DFT results

1. CaNi2GeSi (P4/nmm, No. 129): MS-PBEl (remark: doubtful: it includes the strain energy of another functional's geometry) E_f -0.5 eV/atom